Computed values

FeAl<sub>2</sub>Si in P6<sub>3</sub>/mmc, No. 194
functional: LDA
remark: doubtful: it includes the strain energy of another functional's geometry
ΔH<sub>f</sub>: -0.44 eV atom⁻¹

Sc<sub>2</sub>TiRu<sub>3</sub>Si<sub>3</sub> in Amm2, No. 38
functional: PBEsol
N(E) within ~0.2 eV of E<sub>F</sub>: 0.369 states/eV per atom
Voigt–Reuss–Hill shear modulus: 101.8 GPa
Young's modulus E in the Hill approximation: 258.0 GPa
polycrystalline Poisson's ratio ν (Hill average): 0.267
longitudinal wave velocity of the polycrystalline aggregate: 6.955 km/s
S-wave velocity of the polycrystalline material: 3.924 km/s

Nb4C2SeSTe2 in Cm, +0.5% biaxial strain in the (100) plane
functional: HSE06+D3(BJ)
N(E) within ~0.2 eV of E<sub>F</sub>: 0.108 states/eV per atom
strain energy: 0.826 meV per atom
half-trace of the in-plane stress tensor (compression negative): 1.596 GPa

Rb2Li2ThO4 in C2/m, +0.75% biaxial strain in the (010) plane
functional: DSH
computed band gap: 6.82 eV